compound; space group; case; theory; remark; result
C6V5Zr; #123; -; DFT (PBEsol); -; "density of states within about 0.4 eV of the Fermi level 0.559 states/eV per atom; shear modulus (Hill average) 196.4 GPa; Young's modulus (Hill average) 481.4 GPa; elastic constant C11 540.1 GPa; elastic constant C12 206.2 GPa; elastic constant C13 126.2 GPa"
Cu4SSeTe2; #156; +2% (10-10) biaxial strain; DFT (PBEsol); -; volume 21.0 Å³/atom
Al2Ga2PSb3; #35; -; optB88-vdW; -; bulk modulus 52 GPa
In4Se3; R-3m; -; r²SCAN+SOC; -; volume 26.2 Å³/atom
AlI4LiNa2; #139; -; DFT (PBEsol); -; lowest optical phonon at the zone centre (negative if imaginary) -50.54 cm⁻¹
Ba2V3O9; P21; -; HSE12; -; calculated band gap 3.67 eV
Al3GaN4; #186; -; DFT (PBEsol); -; "highest zone-centre vibration of the computed cell 727.2 cm⁻¹; energy of mixing from AlN and GaN in the P63mc structure 2.938 meV/atom"
Cd3Zn4S7; R3m; -; PET-OMat-S (machine-learned potential); -; "shear modulus (Hill average) 24.52 GPa; Young's modulus (Hill average) 64.74 GPa; elastic constant C11 95.50 GPa; elastic constant C12 41.02 GPa; elastic constant C13 38.10 GPa; elastic constant C33 116.0 GPa"
PdNiIn; P4/nmm; -; DFT (PBEsol); doubtful: the cell is unstable against strain in DFT; "elastic constant C11 165.3 GPa; elastic constant C12 122.1 GPa; elastic constant C13 113.8 GPa; elastic constant C33 222.3 GPa; elastic constant C44 -38.58 GPa"
CdTe; -; -1.6% [110] uniaxial strain; MACE-MPA-0 (machine-learned potential); -; lowest optical phonon at the zone centre (negative if imaginary) 123.7 cm⁻¹
Mg2ZnCdPt2O8; Imm2; +1% uniaxial strain along [010]; DFT (PBEsol); -; "energy relative to the unstrained cell 0.794 meV/atom; uniaxial stress, positive in tension 2.227 GPa"
AsC2SbTa4; #187; -; rev-vdW-DF2; -; energy of formation -0.49 eV/atom
Sn7S2Se2Te3; C2/m; -; DFT (PBEsol); -; energy of formation -0.37 eV/atom
Pt5Sn; #189; -; hybrid DFT (HSE06); -; bulk modulus 238 GPa
Ag2O3; #43; -1% (100) biaxial strain; optB88-vdW; doubtful: it relaxed to a cell whose proportions differ from the given one's by over 8%; calculated band gap 0.36 eV
Ba2RuRhSi2; P-4m2; -; DFT (PBEsol); -; lowest optical phonon at the zone centre (negative if imaginary) 69.34 cm⁻¹
HgK2S3SeSi; #8; -; N12; -; "mean electronic relative permittivity 5.043; long-wavelength refractive index (mean over directions) 2.246"
AsO6SbSn; #149; -; hybrid DFT (HSE06); -; mean electron mass 0.34 m_e
Ag2AlLa3; #164; -; DFT (PBEsol); -; bulk modulus 55 GPa
VCuGa2; P4/mmm; -; DFT (r2SCAN); -; "density 7.905 g/cm³; mean distance to the nearest neighbour 2.637 Å; lattice constant a 3.843 Å; lattice constant c 3.612 Å; mean distance from the V site to its 12 nearest neighbours 2.664 Å"
CV2; #164; strained +1.8% in shear between [0001] and [1-100]; AM05; -; "density of states within about 0.2 eV of the Fermi level 0.546 states/eV per atom; mean Fermi velocity 2.199 10⁵ m/s; energy relative to the unstrained cell 0.289 meV/atom; shear stress 0.188 GPa"
Pb4SnTe5; #166; -1% (0001) biaxial strain; DFT (PBEsol); -; lowest optical phonon at the zone centre (negative if imaginary) 33.33 cm⁻¹
CoNiTa; #194; -; hybrid DFT (HSE06); doubtful: a missing or small moment may come from starting with too little spin, or none; energy of formation 0.06 eV/atom
AlEuGe2In; #156; -; PET-OMat-S (machine-learned potential); -; "shear modulus (Hill average) 25.20 GPa; Young's modulus (Hill average) 64.94 GPa; elastic constant C11 89.11 GPa; elastic constant C12 29.47 GPa; elastic constant C13 35.75 GPa; elastic constant C33 80.65 GPa"
SiGe; P63mc; +0.5% biaxial strain in the (10-10) plane; DFT (PBEsol); -; "energy relative to the unstrained cell 0.614 meV/atom; mean in-plane stress, positive in tension 0.919 GPa"
CrNb10Re; #139; -; DFT (PBEsol); without LO-TO splitting; top optical phonon 250 cm-1
FH4K5; #71; -; PET-MAD-S 1.6+D3(BJ) (machine-learned potential); -; energy of formation -0.86 eV/atom
Al4AsNP2; #25; -; PET-MAD-S 1.6 (machine-learned potential); without LO-TO splitting; top optical phonon 559 cm-1
MgHgGe2As4; I-4; +2.4% uniaxial strain along [001]; PET-OMAD-S (machine-learned potential); -; "energy relative to the unstrained cell 1.761 meV/atom; uniaxial stress, positive in tension 0.972 GPa"
AgAlSSe; #9; -; DFT (PBEsol); -; static permittivity 9.0
CHf2N3Ti2; #99; -; vdW-DF3-opt2; -; density of states within about 0.2 eV of the Fermi level 0.327 states/eV per atom
Ti3Pt3GeSi2; Imm2; -; hybrid DFT (HSE06); -; "lattice constant a 4.154 Å; lattice constant b 12.46 Å; lattice constant c 5.877 Å; density 9.362 g/cm³; mean distance to the nearest neighbour 2.518 Å; mean distance from Ti to its 4 nearest neighbours 2.545 Å"